- Mg3Sb2 (Pn-3m, #224): PBE+D3 formation energy -0.25 eV per atom; vs expt.: Mg3Sb2 (P-3m1): formation enthalpy = -68.1 kcal/mol
- Li2ZnVO4 (P-6m2, #187): PET-OMat-S (machine-learned potential) shear modulus (Hill average) 35.29 GPa, Young's modulus (Hill average) 95.75 GPa, elastic constant C11 156.3 GPa, elastic constant C12 130.5 GPa, elastic constant C13 61.86 GPa, elastic constant C33 184.1 GPa
- TiSiO4 (Cmmm, #65), -2.25% strain along [100], no Poisson relaxation: GW (G0W0@PBE) computed band gap 2.75 eV
- ScBa2NbO6 (P4/mmm, #123), +0.8% isotropic strain within the (001) plane: DFT-r2SCAN computed smallest direct gap 1.053 eV